Crystal  Space group  Functional  Calculated band gap [eV]
AlC  P4₂/mnm, #136  r2SCAN+rVV10  1.27
HgCd₂Te₃  Imm2, #44  HSEsol  0.96
TiNb₂O₄  P1, #1  r2SCAN+U  0.49
ordered Cs₃Te₀.₅S₀.₅  Imm2, #44  hybrid DFT (HSE06)  0.00
Au2O3Se3S  P1  r2SCAN+rVV10  0.73
LaMnFeCrN₄  Pmm2, #25  DFT (r2SCAN)  0.00
Mg₂Al₄ZrSiN₈  P1, #1  r2SCANh  4.45
Pb₉Ti₅O₂₈  Cmmm, #65  HSE06 with spin-orbit coupling  0.23